Simulation summary

| compound | symmetry | case | functional | result |
|---|---|---|---|---|
| NbW | Cmmm | - | SevenNet-l3i5 (machine-learned potential) | volume per atom 17.1 Å^3/atom |
| AlB4Nb | Pmmm | - | PBE | unit-cell edge length a 3.043 Å; cell length b 3.310 Å; unit cell dimension c 5.283 Å; theoretical density 5.089 g/cm³; average nearest-neighbor distance 1.962 Å; shortest bond length from B to its first coordination sphere 1.716 Å |
| BBr4Na | Cmcm | - | HSE06@PBE | calculated minimum direct energy gap 5.774 eV |
| Nb3Rh | Pm-3n | +1.6% biaxial strain in the (001) plane | LAK | density of states within about 0.2 eV of the Fermi energy 0.570 states/eV per atom |
| L21 Co2FeGe | - | at 10 GPa | PBE | volume per atom 11.2 Å^3/atom |
| Ir2NbO8V | Imm2 | - | LDA | volume per atom 10.5 Å^3/atom |
| Mg3O4Zn | R-3m | +0.5% uniaxial strain along [11-20] | r2SCANh | calculated minimum direct energy gap 4.756 eV |
| Bi2Mg2O7 | C2/m | - | LDA | CBM effective mass 0.20 m_e |